Simulation summary

crystal	symmetry	case	method	remark	result
Cr1 Hf5	Cmmm, no. 65	-	vdW-DF3-opt1	-	D(E) averaged from about 0.2 eV below to about 0.2 eV above EF 1.177 states/eV per atom
K1 O2 Rb1 Tl2	Cm, no. 8	under biaxial strain of -0.8% in the (010) plane	PBEsol	-	calculated min. direct gap 1.669 eV
Al1 Ti1 Zr2	P4/mmm, no. 123	-	HSE06	-	calculated bandgap 0.00 eV
Cd1 O2 Sr1	R3̄m, no. 166	-	PET-OMAD-S (machine-learned potential)	-	elastic tensor component C44 44.79 GPa; ν (Hill average) 0.325; longitudinal wave velocity of the polycrystalline aggregate 5.013 km s⁻¹; polycrystalline shear wave velocity 2.554 km s⁻¹; θD^el 348.6 K
RaPbTeO6	P312	-	LDA	doubtful	directionally averaged hole effective mass (harmonic mean) 2.775 mₑ
Ba2 Ga4 In1 Mg1 Zn2	C222, no. 21	under biaxial strain of -1.5% in the (001) plane	PBEsol+D3(BJ)	doubtful	D(E) averaged from about 0.2 eV below to about 0.2 eV above EF 0.424 states/eV per atom
Cu1 Ga1 Pd1 Zn1	F4̄3m, no. 216	-	MACE-MPA-0 (machine-learned potential)	-	volume per atom 14.1 Å³ per atom
NiAl3	Pmmm	-	HSE06	doubtful	mean Fermi speed 9.710 10⁵ m/s